DFT results

Formula & Symmetry & Method & Harmonic average of the effective mass of holes over crystal directions [mₑ] & Arithmetic mean of the Voigt and Reuss shear moduli [GPa] & Isotropic Young's modulus in the Voigt–Reuss–Hill (VRH) scheme [GPa] & Enthalpy of mixing ΔH$_{mix}$ from the Fm$\bar{3}$m end members RaTe and BaTe [meV/atom] & Voigt-Reuss-Hill Poisson ratio ν$_{VRH}$ & Polycrystalline longitudinal sound velocity [km/s] \\
\hline
BaRa$_3$Te$_4$ & Pm$\bar{3}$m & r²SCAN & 0.438 & 16.59 & 41.81 & 5.125 & 0.260 & 2.957 \\